Simulation summary

- GeTiS₂Te₂ [P3̄m1]: rev-vdW-DF2 energy of formation -0.50 eV/atom
- Li2Ga2Se3Te [C2]: RS-DDH calculated smallest direct gap 3.059 eV
- W₅Al₂C₃ [R3̄m]: PET-OMat-S (machine-learned potential) (remark: without LO-TO splitting) top optical phonon 639 cm-1
- InAl5P6 [C222]: GFN1-xTB (tight binding) volume 22.3 Å³/atom
- Ti3Cu [Pm-3m], +1% biaxial strain in the (110) plane: rSCAN density of states within about 0.2 eV of the Fermi level 1.520 states/eV per atom, mean Fermi velocity 1.669 10⁵ m/s
- ThZrTiO₆ [Cm], -1.6% uniaxial strain along [100]: DD-RSH-CAM+SOC calculated band gap 6.38 eV
- NiNa₂Mn₂O₆ [R3], on the lattice of NiAg2Mn2O6: r2SCAN net moment 0.18 μB/atom
- CdIn₂SiO₆ [R3], +3% uniaxial strain along [0001]: rMS-RPBEl mean electron mass 0.20 m_e
- Ta₂Cd [I4/mmm]: HSE06 density of states within about 0.2 eV of the Fermi level 0.776 states/eV per atom, mean Fermi velocity 4.300 10⁵ m/s, elastic constant C11 171.9 GPa, elastic constant C12 196.0 GPa, elastic constant C13 105.7 GPa, elastic constant C33 186.8 GPa
- TaTiPt10 [Pmmm], on the lattice of TaTiIr10: r2SCAN mean distance to the nearest neighbour 2.699 Å, mean distance from the Pt site to its 12 nearest neighbours 2.746 Å
- VMn2GaO6 [R3], +1.6% biaxial strain in the (0001) plane, other dimensions held: r2SCAN mean distance to the nearest neighbour 1.941 Å, shortest distance from O to its first shell of neighbours 1.897 Å, longest distance from O to its first shell of neighbours 2.180 Å
- CuP₂VS₆ [P2/c]: LDA (remark: not the ground state; doubtful: it includes the strain energy of another functional's geometry) energy of formation -0.46 eV/atom
- Nb6Cr2Sn [Imm2], +3% biaxial strain in the (001) plane, other dimensions held: WC calculated band gap 0.00 eV
- C7H5NO5 [P-1], +0.75% biaxial strain in the (001) plane: rVV10 mean electron mass 3.42 m_e
- Sb₄Al₃PAs₆ [R3m]: PBEsol energy of formation 0.02 eV/atom
- CH₄N₂S [P2₁/c], at 8 GPa: LDA hole mass (harmonic mean over directions) 1.475 m_e
- Ti₇Ru [I4/mmm]: PBEsol reflectance at 589 nm 58.36 %, refractive index at 589 nm 3.256, extinction coefficient at 589 nm 3.628, refractive index at 193 nm 1.067, extinction coefficient at 193 nm 1.995
- Zr₆RuGa₂ [P6̄2m]: SevenNet-l3i5 (machine-learned potential) elastic constant C44 22.06 GPa, Poisson's ratio (Hill average) 0.402, longitudinal speed of sound in a polycrystal 4.288 km/s, transverse speed of sound in a polycrystal 1.736 km/s, elastic Debye temperature 213.2 K
- ZrPd₂Al [P6₃/mmc]: PET-OMAD-S (machine-learned potential) (remark: without LO-TO splitting) top optical phonon 314 cm-1
- Hf₃Sc₃CoSb₂ [P6̄2m]: PBEsol density of states within about 0.2 eV of the Fermi level 1.285 states/eV per atom, shear modulus (Hill average) 50.48 GPa, Young's modulus (Hill average) 129.8 GPa, elastic constant C11 171.7 GPa, elastic constant C12 89.19 GPa, elastic constant C13 68.23 GPa
- Ti2ZrMoS8 [P2/m], -2.25% uniaxial strain along [100]: PBEsol+DMFT largest lasting moment of a d shell in the paramagnet 0.657 μB, largest instantaneous moment of a d shell 1.914 μB, mass enhancement of the quasiparticles 1.417
- Ta₃Ni [Pm3̄n]: PBEsol+DMFT largest lasting moment of a d shell in the paramagnet 0.051 μB, largest instantaneous moment of a d shell 1.092 μB, mass enhancement of the quasiparticles 1.074
- IrNiZn₆ [Pmm2]: HSE06 energy of formation -0.22 eV/atom
- Pd2Sb [Cmc21]: r2SCAN+SOC density of states within about 0.4 eV of the Fermi level 0.288 states/eV per atom
- Fe₂AlS₂ [I4/mmm]: r2SCAN energy of formation 0.03 eV/atom
- In5GaN3As3 [Cm]: LDA density of states within about 0.4 eV of the Fermi level 0.145 states/eV per atom
- TiPd₅Si [P4/mmm]: PBEsol (remark: without LO-TO splitting) top optical phonon 369 cm-1
- HfTaAl [P6₃/mmc]: r2SCAN energy of formation -0.29 eV/atom
- CrCo₃Sb₄ [P3̄m1], spins parallel: HSE06 density of states within about 0.4 eV of the Fermi level 0.333 states/eV per atom, spin polarisation near the Fermi level -4.47 %, largest spin moment on one atom 3.333 μB
- Sr₂FeTaO₆ [P4/mmm]: r2SCAN+SOC density of states within about 0.2 eV of the Fermi level 0.144 states/eV per atom, largest spin moment on one atom 3.994 μB, largest orbital moment on one atom, in size 0.032 μB
- Te₃As₄ [R3̄m], +1.5% uniaxial strain along [0001]: rev-vdW-DF2 energy relative to the unstrained cell 0.591 meV/atom, uniaxial stress, positive in tension 0.495 GPa
- TaW₅ [C2/m]: HSE06 lowest optical phonon at the zone centre (negative if imaginary) 138.6 cm⁻¹